First-principles data

With DFT (r2SCAN), we obtain for NaLiPtCuSn2 in P21/c, #14 a net magnetization of 0.00 Bohr magnetons per atom. With hybrid DFT (HSE06), we obtain for SnGe12Si4 in Fd-3m, #227 a net magnetization of 0.00 Bohr magnetons per atom. Calculations on K8FeSb7S16 in P-1, #2 with r²SCAN+rVV10 yield a net magnetization of 0.00 Bohr magnetons per atom. With DFT-PBEsol, we obtain for bismutocolumbite (bismuth niobate) a net magnetization of 0.00 Bohr magnetons per atom. With r²SCAN+rVV10, we obtain for RbPb12MoS14 in R-3, #148 (remark: the magnetic order is undecided) a net magnetization of 0.11 Bohr magnetons per atom. With DFT (r2SCAN), we obtain for Tl2WO6 in P321, #150 a net magnetization of 0.00 Bohr magnetons per atom. With DFT (r2SCAN), we obtain for MgHgSeS in R3m, #160 a net magnetization of 0.00 Bohr magnetons per atom. With DFT (r2SCAN), we obtain for OsAl in Pm-3m, #221 a net magnetization of 0.00 Bohr magnetons per atom. With DFT (r2SCAN), we obtain for YThHfN3 in P3m1, #156 a net magnetization of 0.00 Bohr magnetons per atom. With DFT (r2SCAN), we obtain for LiAgBeSiS4 in I-4, #82 a net magnetization of 0.00 Bohr magnetons per atom. With r²SCAN+rVV10, we obtain for NaSr4CuSb2Te2 in Pmmn a net magnetization of 0.00 Bohr magnetons per atom. Calculations on Sr2IrTaO6 in I4/m with DFT (r2SCAN) yield a net magnetization of 0.00 Bohr magnetons per atom. With DFT (r2SCAN), we obtain for RhZnSb in F-43m, #216 a net magnetization of 0.00 Bohr magnetons per atom. With r²SCAN+rVV10, we obtain for lanthanum sulfide chloride (LaSCl) in P21/c, #14 a net magnetization of 0.00 Bohr magnetons per atom. Calculations on Ti3Ge in Cmcm, #63 with DFT (r2SCAN) yield a net magnetization of 0.00 Bohr magnetons per atom. With DFT (r2SCAN), we obtain for CsNb3O7 in Pnma, #62 (remark: the magnetic order is undecided) a net magnetization of 0.18 Bohr magnetons per atom. Calculations on Cu3VO4 in I-42m with hybrid DFT (HSE06) yield a net magnetization of 0.00 Bohr magnetons per atom. With DFT (r2SCAN), we obtain for Lu3ZnPO3F2 in R-3m a net magnetization of 0.00 Bohr magnetons per atom. Calculations on BaFe4B4 in P42/n, #86 with DFT-PBEsol yield a net magnetization of 0.00 Bohr magnetons per atom. With hybrid DFT (HSE06), we obtain for AuInS2 in R-3m a net magnetization of 0.00 Bohr magnetons per atom. Calculations on Rb3Ca2NbO6 in C2/m with HSEsol yield a net magnetization of 0.00 Bohr magnetons per atom. With r²SCAN+D4, we obtain for ThS2 in P-3m1 a net magnetization of 0.00 Bohr magnetons per atom. With DFT (r2SCAN), we obtain for Mg2Si2As3P in C2, #5 a net magnetization of 0.00 Bohr magnetons per atom. Calculations on MgIr2S4 in Fd-3m, #227 with r²SCAN+rVV10 yield a net magnetization of 0.00 Bohr magnetons per atom. Calculations on rhombohedral YOF in R-3m with DFT (r2SCAN) yield a net magnetization of 0.00 Bohr magnetons per atom. Calculations on CuPTe2 in C2/c, #15 with r²SCAN+rVV10 yield a net magnetization of 0.00 Bohr magnetons per atom. With r²SCAN+rVV10, we obtain for FrLuO2 in R-3m, #166 a net magnetization of 0.00 Bohr magnetons per atom. With DFT-PBEsol, we obtain for HfGe4O10 in C2/m, #12 a net magnetization of 0.00 Bohr magnetons per atom. Calculations on HgMn3O7 in P-1 with r²SCAN+U (remark: the magnetic order is undecided) yield a net magnetization of 0.82 Bohr magnetons per atom. Calculations on CuAuAl2O4 in P-6m2, #187 with DFT (r2SCAN) yield a net magnetization of 0.00 Bohr magnetons per atom. With DFT (r2SCAN), we obtain for LiNbWO6 in P-421m, #113 a net magnetization of 0.00 Bohr magnetons per atom. Calculations on Bi4Ta3IO16 in P1, #1 with r²SCAN+rVV10 yield a net magnetization of 0.00 Bohr magnetons per atom.